Computed values

| crystal | space group | functional | reciprocal of the direction-averaged inverse hole effective mass [m_0] |
|---|---|---|---|
| Pb3ZrTi2O9 | P4mm | DFT (PBEsol) | 0.498 |